formula	space group	case	theory	result
Sc3RhAl3Si2	#189	-	r2SCAN	lattice constant a 6.592 Å; lattice constant c 4.057 Å; density 4.078 g/cm³; mean distance to the nearest neighbour 2.629 Å; shortest distance between two atoms 2.562 Å
CdZn4S2Se3	#44	(100) face, 7.9 Å thick film	r2SCAN+D3(BJ)-ATM	ionization energy 6.06 eV
MgCd2Zn3S6	P31m	(10-10) surface, 11.7 Å film	PBEsol	ionization energy 6.18 eV
Cd2Hg2ZnS5	#22	Hg-site Li, substituted fraction x = 1/6	PBEsol	substitution energy -0.87 eV